With MACE-MPA-0 (machine-learned potential), we obtain for Er3AlN (erbium aluminum nitride) (Pm-3m, #221) an E_f of -0.97 eV/atom.